{"compound": "monoclinic IrPdSi2(0 0 1) surface", "space_group": "P2_1/m", "system": "12.1 Å slab", "method": "HSE06", "electronic density of states near the Fermi level (within about 0.2 eV) [states/eV per atom]": 0.244}
{"compound": "rhombohedral TiGaF6", "space_group": "R-3", "system": "Co incorporated on the Ti sublattice (Co_Ti), 1 out of 4", "method": "TM", "electronic density of states near the Fermi level (within about 0.4 eV) [states/eV per atom]": 0.153, "spin polarisation in the vicinity of the Fermi level [%]": 97.24, "total magnetic moment per cell [μB]": 5, "largest atomic spin magnetic moment [μB]": 2.742}
{"compound": "Pt2AgCuAl4", "space_group": "Pmm2", "system": "Cd substituting for Al (site 4 of 4), 1 in 16", "method": "SCAN+rVV10", "remark": "doubtful: it includes the strain energy of another functional's geometry", "energy of substitution [eV]": 0.9}
{"compound": "trigonal ordered Ta0.5Nb0.5N", "space_group": "P-3m1", "system": "S incorporated on the N sublattice (S_N), 5.56% S-doped", "method": "PBEsol", "electronic density of states near the Fermi level (within about 0.4 eV) [states/eV per atom]": 0.298}